α-Mg2C3, -2.4% (001) biaxial strain by DFT-r2SCAN => E(ε) − E(0) 9.215 meV atom⁻¹, average in-plane stress (σxx + σyy)/2 (tensile > 0) -4.869 GPa
ZrNbN2 [P4/mmm], shear strain of +3.38% between the [110] and [001] directions by rMS-RPBEl => electronic DOS in a window of about ±0.2 eV centered on the Fermi energy 0.445 states/eV per atom, average Fermi velocity 8.297 10⁵ m/s, E(ε) − E(0) 4.038 meV atom⁻¹, τ 3.523 GPa